First-principles data

r2SCAN+rVV10 with HSE06 band edges gives Bi2Te3 on phosphorene a conduction band lineup (Bi2Te3 measured from phosphorene) of -1.19 eV.
r2SCAN+rVV10 predicts that Y2C3(110) [I-43d] with a CuAl(001) [C2/m] overlayer, lattice match 2 has a W_sep of 2.39 J m-2, a minimum interfacial distance of 1.93 Å and a contact potential difference Φ(CuAl) − Φ(Y2C3) of 1.77 eV.
r2SCAN+rVV10 with HSE06 band edges predicts that SnO2(100) [P42/mnm]/HfGeO4(001) [I41/a] has a valence band lineup (SnO2 measured from HfGeO4) of 0.310 eV and a conduction band lineup (SnO2 measured from HfGeO4) of -3.08 eV.
r2SCAN+rVV10 predicts that the Sr(001)/LaOCl(001) interface has a metal–substrate distance of 2.80 Å.
r2SCAN+rVV10 with HSE06 band edges gives the Os(0001)/Zr-terminated SrZrO3(010) interface an n-type Schottky barrier of 2.13 eV.
dielectric-dependent PBE0 predicts that an Al0.6B0.4O0.6N0.6 gate dielectric on GaN (remark: a learned potential made the glass) has a calculated band gap of the dielectric of 5.67 eV.
r2SCAN+rVV10 predicts that F-43m AlAs(110) on F-43m ZnSe(110) has a W_sep of 1.53 J m-2, a minimum interfacial distance of 2.40 Å and an interfacial dipole of 0.109 eV.
r2SCAN+rVV10 predicts that TiH2(112) [I4/mmm] with a CoSi(110) [P213] overlayer, lattice match 2 has a W_sep of 2.32 J m-2, a minimum interfacial distance of 1.75 Å and a contact potential difference Φ(CoSi) − Φ(TiH2) of 1.81 eV.
r2SCAN+rVV10 gives Cr5B3(101) [I4/mcm] with a Na(110) [Im-3m] overlayer a W_sep of 1.60 J m-2, a minimum interfacial distance of 2.60 Å and a contact potential difference Φ(Na) − Φ(Cr5B3) of -1.97 eV.
r2SCAN+rVV10 predicts that LaN(100) [Fm-3m] with a ZnGa2Se4(100) [I-4] overlayer has a W_sep of 0.459 J m-2, a minimum interfacial distance of 3.19 Å and an interfacial dipole of 2.30 eV.
r2SCAN+rVV10 gives Fe3Si(100) [Fm-3m] with an Al(100) [Fm-3m] overlayer, lattice match 4 a W_sep of 4.10 J m-2, a minimum interfacial distance of 2.47 Å and a contact potential difference Φ(Al) − Φ(Fe3Si) of 0.104 eV.
r²SCAN predicts that Np2Rh3As [R-3m] has a net spin moment of 0.0 μB per atom.
r2SCAN+rVV10 gives Ge2As2Te5(0001) [P-3m1] with a ZrS(001) [P4/nmm] overlayer (remark: this method failed a lab check: work of separation) a W_sep of 0.577 J m-2.
r2SCAN+rVV10 with HSE06 band edges predicts that the Cu(111)/Na2O(110) interface has an n-type Schottky barrier of 1.02 eV.
r2SCAN+rVV10 with HSE06 band edges predicts that Im-3m Mo(110) on P4mm BaTiO3(100) (remark: this method failed a lab check: a barrier's change between two metals on one substrate) has an n-type Schottky barrier of 0.203 eV and a p-type Schottky barrier of 3.08 eV.
r2SCAN+rVV10 with HSE06 band edges gives MgGeP2(100) [I-42d]/Si(110) [Fd-3m], lattice match 2 a valence band lineup (MgGeP2 measured from Si) of -0.683 eV and a conduction band lineup (MgGeP2 measured from Si) of 0.287 eV.